Calculated properties

Q: What does DFT-r2SCAN give for the (10-11) surface of Mo3N2 (space group R-3c) (4.2 Å film)?
A: The γ_surf is 2.07 J/m^2.

Q: What does PET-OMAD-S (machine-learned potential) give for the (110) surface of Pd2In (space group C2/m) (11.1 Å film)?
A: The γ_surf is 1.52 J/m^2.

Task: estimate the DFT (LDA) result for the (001) surface of TiVGe (space group I4/mmm) (13.8 Å film) (remark: doubtful: it includes the strain energy of another functional's geometry).
Answer: γ_surf 1.79 J/m^2

Q: What does PET-OMat-S (machine-learned potential) give for the (001) surface of BeTl2GeTe4 (space group I-42m) (13.1 Å film)?
A: The γ_surf is 0.38 J/m^2.

Task: estimate the DFT-PBEsol result for the (110) surface of Zr2Pd2AlSb (space group I-42d) (11.0 Å film).
Answer: γ_surf 1.85 J/m^2

Q: What does rSCAN give for the (001) surface of OsAl2 (space group I4/mmm) (8.3 Å film)?
A: The γ_surf is 2.12 J/m^2.

Q: What does PBEsol+D3(BJ) give for the (010) surface of HgZn2Te3 (space group Cc) (6.6 Å film) (remark: doubtful: it includes the strain energy of another functional's geometry)?
A: The γ_surf is 0.54 J/m^2.

Q: What does DFT-PBEsol give for the (110) surface of CaAgGa4 (space group C2/m) (10.2 Å film)?
A: The γ_surf is 0.80 J/m^2.

Task: estimate the PET-OMAD-S (machine-learned potential) result for the (010) surface of ScZrZn2 (space group Cmcm) (9.3 Å film).
Answer: γ_surf 1.52 J/m^2

Task: estimate the DFT-HSE06 result for the (11-20) surface of Y3PtZn2 (space group P-3m1) (9.8 Å film) (remark: doubtful: it includes the strain energy of another functional's geometry).
Answer: γ_surf 1.07 J/m^2

Task: estimate the DFT-HSE06 result for the (10-10) surface of CaZnGe (space group P-62m) (17.9 Å film) (remark: doubtful: it includes the strain energy of another functional's geometry).
Answer: γ_surf 1.08 J/m^2

Task: estimate the GAM result for the (11-20) surface of CdS (space group R3m) (4.1 Å film) (remark: doubtful: it includes the strain energy of another functional's geometry).
Answer: γ_surf 0.31 J/m^2

Q: What does DFT-HSE06 give for the (100) surface of CdSbSe2I (space group C2/m) (13.5 Å film)?
A: The γ_surf is 0.14 J/m^2.

Task: estimate the PET-OMat-S (machine-learned potential) result for the (100) surface of Fe2PtNi (space group I4/mmm) (5.5 Å film).
Answer: γ_surf 2.34 J/m^2

Task: estimate the DFT-PBEsol result for the (10-10) surface of Pt3Bi4Te2 (space group P31m) (18.3 Å film).
Answer: γ_surf 0.76 J/m^2

Task: estimate the DFT-HSE06 result for the (10-10) surface of LaPd2Ga (space group R-3m) (7.6 Å film) (remark: doubtful: it includes the strain energy of another functional's geometry).
Answer: γ_surf 1.22 J/m^2

Task: estimate the DFT-HSE06 result for the (110) surface of Ca3Y (space group P4/nmm) (8.0 Å film) (remark: doubtful: it includes the strain energy of another functional's geometry).
Answer: γ_surf 0.55 J/m^2

Task: estimate the PET-OMat-S (machine-learned potential) result for the (0001) surface of AuCu2Sn4 (space group R-3m) (8.9 Å film).
Answer: γ_surf 0.57 J/m^2

Task: estimate the DFT-PBEsol result for the (10-10) surface of CoPdSb2 (space group P-3m1) (17.1 Å film).
Answer: γ_surf 1.02 J/m^2

Q: What does DFT-HSE06 give for the (11-20) surface of InGa4As2Sb3 (space group R3m) (4.3 Å film) (remark: doubtful: it includes the strain energy of another functional's geometry)?
A: The γ_surf is 0.41 J/m^2.

Task: estimate the DFT-PBEsol result for the (10-10) surface of La3ZnIn2 (space group P-3m1) (4.7 Å film).
Answer: γ_surf 0.94 J/m^2

Q: What does SevenNet-l3i5 (machine-learned potential) give for the (110) surface of MgLa2Al (space group Fm-3m) (10.8 Å film)?
A: The γ_surf is 0.54 J/m^2.

Task: estimate the WC result for the (010) surface of Ga4Se3Te3 (space group Cm) (8.1 Å film) (remark: doubtful: it includes the strain energy of another functional's geometry).
Answer: γ_surf 0.39 J/m^2

Q: What does BEEF-vdW give for the (101) surface of V5MnRu4 (space group P4/mmm) (11.5 Å film) (remark: doubtful: it includes the strain energy of another functional's geometry)?
A: The γ_surf is 2.79 J/m^2.